{"compound": "AlB2-type NbB2", "system": "+1% uniaxial strain along [11-20]", "method": "PBEsol", "intrinsic resistivity at 300 K [μΩ·cm]": 8.6, "lab value": "unstrained NbB2 (P6/mmm): resistivity = 12 μΩ cm (298 K, probably sintered sample)"}